Calculated properties

## B1 Re1 W1 (No. 12)
r²SCAN results
bulk modulus: 354 GPa